Calculated properties

A lanthanum–copper defect pair (La_Al–Cuᵢ) in corundum (aluminum(III) oxide) (charge 0, spin 1/2, about C1 symmetry, nucleus: O with 4 Al at 1.85 to 1.99 Å, 2.4 Å from the atom with the most spin) was studied in DFT-HSE06 (remark: this charge is never the stable one), where its isotropic ¹⁷O hyperfine coupling a equals -70.3 MHz, its axial ¹⁷O hyperfine coupling b (A∥ = a + 2b) equals -7.94 MHz, its quadrupole coupling eQVzz/h of ¹⁷O equals 2.42 MHz, its field-gradient asymmetry η equals 0.55, its net spin on the atom (in its Voronoi cell) equals 0.055 electrons and its net s spin on the atom (in its PAW sphere) equals 0.007 electrons.
A carbon–sodium defect pair (C_Si–Naᵢ) in quartz (silicon(IV) oxide) in P3₂21 (charge 0, spin 1/2, about C1 symmetry, nucleus: O with 1 C at 1.38 Å, 1 Si at 1.65 Å and 1 Na at 2.28 Å, 1.38 Å from the atom with the most spin) was studied in PBEsol on HSE06 geometries, where its isotropic ¹⁷O hyperfine coupling a equals -10.5 MHz, its axial ¹⁷O hyperfine coupling b (A∥ = a + 2b) equals -14.7 MHz, its quadrupole coupling eQVzz/h of ¹⁷O equals -8.59 MHz and its net spin on the atom (in its Voronoi cell) equals 0.083 electrons.
A lanthanum–niobium defect pair (LaZr–NbZr) in baddeleyite (zirconium(IV) oxide) (charge -1, spin 1/2, about C1 symmetry, nucleus: O with 1 Nb at 2.15 Å and 3 Zr at 2.16 to 2.27 Å, 2.15 Å from the atom with the most spin) was studied in PBEsol on HSE06 geometries, where its isotropic ¹⁷O hyperfine coupling a equals 1.72 MHz, its axial ¹⁷O hyperfine coupling b (A∥ = a + 2b) equals -2.95 MHz, its quadrupole coupling eQVzz/h of ¹⁷O equals -1.01 MHz and its net spin on the atom (in its Voronoi cell) equals 0.028 electrons.
Within r²SCAN on HSE06 geometries, a silicon–vacancy defect pair (SiY–VO) in cubic yttrium sesquioxide (charge 0, spin 1/2, on the Y site with 6 O at a mean 2.28 Å, about C1 symmetry, nucleus: O with 1 Si at 1.69 Å and 3 Y at 2.42 to 2.47 Å, 1.69 Å from the atom with the most spin) (remark: this charge is never the stable one; in a test radical the isotropic part was over 25% off the all-electron value) is found to have an isotropic ¹⁷O hyperfine coupling a of -10.0 MHz and an axial ¹⁷O hyperfine coupling b (A∥ = a + 2b) of -7.17 MHz.
A gallium–hydrogen defect pair (Ga_Ti–Hᵢ) in rutile (titanium(IV) oxide) (charge -1, spin 1/2, about C1 symmetry, nucleus: O with 3 Ti at 1.86 to 2.04 Å, 2.04 Å from the atom with the most spin) was studied in DD-PBE0 on HSE06 geometries, where its isotropic ¹⁷O hyperfine coupling a equals 5.20 MHz, its axial ¹⁷O hyperfine coupling b (A∥ = a + 2b) equals -2.52 MHz and its net spin on the atom (in its Voronoi cell) equals 0.013 electrons.
Within PBEsol on HSE06 geometries, Sn on Hf's site next to interstitial Cu in monoclinic HfO2 in P21/c (charge +2, spin 1/2, about C1 symmetry, nucleus: O with 1 Cu at 1.93 Å, 2 Hf at 2.14 to 2.22 Å and 1 Sn at 2.15 Å, 1.93 Å from the atom with the most spin) is found to have an isotropic ¹⁷O hyperfine coupling a of -34.8 MHz, an axial ¹⁷O hyperfine coupling b (A∥ = a + 2b) of -17.9 MHz, a quadrupole coupling eQVzz/h of ¹⁷O of 3.74 MHz and a net spin on the atom (in its Voronoi cell) of 0.107 electrons.
Within DFT-HSE06, a boron–scandium defect pair (BMg–ScMg) in magnesium monoxide (charge +1, spin 1/2, about Cs symmetry, nucleus: O with 4 Mg at 1.98 to 2.12 Å and 1 Sc at 2.04 Å, 2.76 Å from the atom with the most spin, mean of 2 alike) is found to have an isotropic ¹⁷O hyperfine coupling a of -43.2 MHz, an axial ¹⁷O hyperfine coupling b (A∥ = a + 2b) of -4.89 MHz, a quadrupole coupling eQVzz/h of ¹⁷O of 1.54 MHz, a field-gradient asymmetry η of 0.63, a net spin on the atom (in its Voronoi cell) of 0.045 electrons and a net s spin on the atom (in its PAW sphere) of 0.005 electrons.
A lanthanum–lanthanum defect pair (LaHf–LaHf) in hafnium(IV) silicate in I4₁/amd (charge -1, spin 1/2, about C2h symmetry, nucleus: O with 1 Si at 1.62 Å and 2 Hf at 2.06 to 2.33 Å, 6.27 Å from the atom with the most spin, mean of 2 alike) was studied in PBEsol on HSE06 geometries, where its isotropic ¹⁷O hyperfine coupling a equals -2.60 MHz, its axial ¹⁷O hyperfine coupling b (A∥ = a + 2b) equals -4.61 MHz, its quadrupole coupling eQVzz/h of ¹⁷O equals -2.46 MHz and its net spin on the atom (in its Voronoi cell) equals 0.029 electrons.
Within PBEsol on HSE06 geometries, a carbon–yttrium defect pair (CO–YZr) in hafnium zirconate in Pc (polar orthorhombic phase, Hf and Zr in alternate (001) planes, charge +2, spin 1/2, on the O site with 2 Hf and 2 Zr at a mean 2.19 Å, about C1 symmetry, nucleus: O with 1 C at 1.39 Å, 2 Zr at 2.19 to 2.36 Å and 1 Hf at 2.27 Å, 1.39 Å from the atom with the most spin) is found to have an isotropic ¹⁷O hyperfine coupling a of -4.56 MHz, an axial ¹⁷O hyperfine coupling b (A∥ = a + 2b) of -13.4 MHz, a quadrupole coupling eQVzz/h of ¹⁷O of -6.26 MHz and a net spin on the atom (in its Voronoi cell) of 0.087 electrons.
Within r²SCAN on HSE06 geometries, a sulfur-on-oxygen substitution (SO) in rutile tin(IV) oxide (charge +1, spin 1/2, about C2v symmetry, nucleus: O with 3 Sn at 2.07 to 2.08 Å, 2.9 Å from the atom with the most spin, mean of 4 alike) (remark: this charge is never the stable one; in a test radical the isotropic part was over 25% off the all-electron value) is found to have an isotropic ¹⁷O hyperfine coupling a of -4.28 MHz and an axial ¹⁷O hyperfine coupling b (A∥ = a + 2b) of -5.54 MHz.